DFT results

When the reaction [CH3O3S]* + HfCl4 → Cl* + [CH3O3S]HfCl3 at a full inhibitor layer of methanesulfonic acid (bound by MeSO3H + NH2* → CH3SO3* + NH3; 3.4 per nm²) on amorphous Si3N4 with surface densities of 4.3 NH2 and 4.3 NH per nm² (1.16 nm² surface unit cell, gas-phase pressure of 10 Pa) is calculated with transition-state theory on rev-vdW-DF2//r²SCAN+rVV10 (remark: not checked against measurements; from a constrained structure, not a true saddle; its edge-sharing tetrahedra may be unusually reactive; one patch of a glass that a learned potential made; the slab has a lower form; with estimated vibrations), the log10 of the net rate per site in s⁻¹, ignoring competing reactions (150 °C) is -10.3, the log10 of the net rate per site in s⁻¹, ignoring competing reactions (250 °C) is -8.3 and the log10 of the net rate per site in s⁻¹, ignoring competing reactions (350 °C) is -7.0.
We ran r²SCAN+rVV10 on a wurtzite Al0.67Sc0.33N(0001) capacitor with short-circuited Al(111) electrodes (8 cation planes thick, ordered alloy with zigzag chains of the rarer cation, fcc Al strained to fit the film, abrupt single-domain model, with 1 N added for each outermost cation at its top interface, polarized away from the top interface, planes counted from the interface that the polarization points away from) (remark: not checked against measurements; an electrode reconstructed) and found that its mean cation Bader charge in cation plane 7 is 2.23 e and its mean cation Bader charge in cation plane 8 is 2.06 e.
We ran transition-state theory on rev-vdW-DF2//r²SCAN+rVV10 on tricarbonyl(2,3-dimethylbutadiene)ruthenium adsorbed on amorphous Ta2O5 with 4.7 OH/nm² (1.27 nm² surface unit cell) (remark: not checked against measurements; one patch of a glass that a learned potential made; the slab has a lower form) and found that its Arrhenius activation energy of molecular desorption (250 °C) is 0.85 eV, its log10 of the rate constant of molecular desorption in s⁻¹ (150 °C) is 8.1, its log10 of the rate constant of molecular desorption in s⁻¹ (250 °C) is 10.0, its log10 of the rate constant of molecular desorption in s⁻¹ (350 °C) is 11.3 and its log10 of the rate constant of molecular desorption in s⁻¹ (450 °C) is 12.3.
We ran ωB97M-V/SMD//B3LYP-D4 on the third intermediate in the aqueous cleavage of the Ti-O bond of Ti(OH)3-OTi(OH)3 (a cluster model of TiO2) by H2O2 (keeping its O-O bond) (3 further explicit waters, etchant at 1 mol/L, a path on which the metal first binds the new group; at this point: with the bond whole and a new group other than water on the metal) and found that its Ti-O Wiberg bond order (bond to the leaving group) is 0.61, its intrinsic atomic orbital charge on the central Ti is 1.43 e and its intrinsic atomic orbital charge on the leaving O is -0.74 e.
We ran r²SCAN ΔSCF on r²SCAN+rVV10 geometries on a C atom (in C8H8O2Ru; bonded to H, 2 C and Ru; one of 4 alike) of the adsorbed product of the step Ru(chd)(CO)3 → Ru(chd)(CO)2* + CO (chd = 1,3-cyclohexadiene) on hydroxylated (-111) face of monoclinic-phase HfO2 bearing 2.3 terminal and 2.3 bridging OH groups per square nanometer (adsorbate coverage of 0.76 per nm²) (remark: not checked against measurements; the product may have lower forms) and found that its core-level C 1s binding-energy shift (relative to C bonded to H, 2 C and Ru in gaseous Ru(chd)(CO)3, 1.43, 1.51 and 2.22 Å from its heavy neighbours) is -0.82 eV, its initial-state part of the C 1s shift (relative to C bonded to H, 2 C and Ru in gaseous Ru(chd)(CO)3, 1.43, 1.51 and 2.22 Å from its heavy neighbours) is -0.01 eV and its final-state (screening) part of the C 1s shift (relative to C bonded to H, 2 C and Ru in gaseous Ru(chd)(CO)3, 1.43, 1.51 and 2.22 Å from its heavy neighbours) is -0.81 eV.
We ran hybrid DFT (HSE06) on a Cu interstitial defect in zinc-blende boron nitride (remark: a lower state may be missing; not converged with the cell's size; less sure for a partly filled d or f shell; the host's gap may be too narrow; this method missed its lab check) and found that its transition level above valence band (+1/-1) is 4.05 eV and its transition level below conduction band (+1/-1) is 1.74 eV.
We ran hybrid DFT (HSE06) on substitutional N at the O site in amorphous Ga2O3 (at an O site with original Ga–O bond lengths of 1.85, 1.85 and 1.96 Å) (remark: a learned potential made the glass; not checked against measurements, and a related check on crystals missed; a single hole may be bound too weakly; one site in one model) and found that its effective correlation energy U is 0.30 eV.
We ran CCSD(T)//ωB97X-D3(BJ) on the electron-attachment-induced fragmentation of vapor-phase InH2Cl into InH2⁻ and neutral Cl (remark: not checked against measurements) and found that its thermochemical threshold energy at 0 K is 2.78 eV.
We ran DD-PBE0 on an O vacancy holding one H in amorphous In-Ga-Zn oxide (In:Ga:Zn = 3:1:2) (mean over sites) (remark: a learned potential made the glass; not checked against measurements; in r2SCAN it would probably ionise first at some sites) and found that its lowest single-hop barrier (charge +1, from H on metal to a hydroxyl) is 1.29 eV and its lowest single-hop barrier (charge +1, H moves among the metals) is 1.56 eV.
When N on C's site next to a vacancy of C in C in Fd-3m (in its lowest form at each charge) is calculated with hybrid DFT (HSE06), the lowest principal value of the elastic dipole (positive if it expands the crystal) (charge 0) is -8.0 eV, the middle principal value of the elastic dipole (positive if it expands the crystal) (charge 0) is 0.1 eV and the highest principal value of the elastic dipole (positive if it expands the crystal) (charge 0) is 8.9 eV.
When Ta_Mo–H_ad defect pair in a free-standing trigonal-prismatic (2H) MoS2 monolayer is calculated with hybrid DFT (HSE06) (remark: the same atoms are lower as another defect; such sites, shapes and spins missed their lab check), the net spin moment (charge 0) is 0.0 μB, the distance from the Ta atom to its nearest neighbour, S (charge 0) is 2.42 Å, the Bader charge of the Ta atom (charge 0) is 1.85 e, the distance from the H atom to its nearest neighbour, S (charge 0) is 1.35 Å, the height of the H atom above the sheet's outer atomic plane (charge 0) is 1.26 Å and the Bader charge of the H atom (charge 0) is 0.09 e.
We ran ωB97X-D3(BJ) on the gas-phase ligand-exchange reaction Co(CH2CHCH2)(CO)3 + SiH2Cl2 → CoH(CO)3 + SiHCl2CH2CHCH2 and found that its Co-H distance (new bond in the first product) is 1.50 Å, its Co-H Mayer bond order (new bond in the first product) is 0.70, its Hirshfeld charge on the Co in the first product is -0.07 e, its Si-C distance (new bond in the second product) is 1.86 Å, its Si-C Mayer bond order (new bond in the second product) is 1.08 and its Hirshfeld charge on the Si in the second product is 0.36 e.
When the aqueous oxidation of the Ge-Si bond of Ge(SiH3)2(OH)-SiH3 (a cluster model of SiGe) by HO2⁻ (3 further explicit waters, etchant at 1 mol/L, multistep oxidation) is calculated with ωB97M-V/SMD//B3LYP-D4 (remark: this method missed its lab check), the Gibbs energy of the product complex relative to the separated reactants (25 °C) is -441.9 kJ/mol.
We ran optB88-vdW//rev-vdW-DF2 on C2H4* → CH2CH* + H* on the Si-terminated TaSi2(10-12) surface (remark: not checked against measurements) and found that its reaction energy (each species adsorbed separately) is -0.03 eV.
We ran RPBE on r²SCAN geometries on Mn on Ti's site in TiN in Fm-3m and found that its magnetic moment of Mn is 3.58 μB.
We ran scalar-relativistic Hartree-Fock on a single gas-phase pair of neutral Zn and Bi atoms (lowest state found, E(AB) − E(A) − E(B)) (remark: not checked against measurements; lacks spin-orbit coupling, which matters here) and found that its interaction energy (1.8 Å apart) is 8.153 eV, its interaction energy (2 Å apart) is 4.140 eV, its interaction energy (2.2 Å apart) is 1.994 eV, its interaction energy (2.4 Å apart) is 0.925 eV, its interaction energy (2.6 Å apart) is 0.450 eV and its interaction energy (2.8 Å apart) is 0.257 eV.